Calculations on B on O's site in wurtzite ZnO in P63mc with r2SCAN yield a nearest-neighbour distance dNN of B (neighbour: O), charge +5 of 1.40 Å, a B off-site displacement, q = +5 of 3.08 Å and a B off-site displacement, q = +3 of 3.11 Å.

With DD-RSH-CAM, we obtain for interstitial B in YAG (Y3Al5O12) in Ia-3d (remark: this charge state isn't settled) a nearest-neighbour distance dNN of B (neighbour: O), charge -2 of 1.47 Å and a nearest-neighbour distance dNN of B (neighbour: O), charge -3 of 1.54 Å.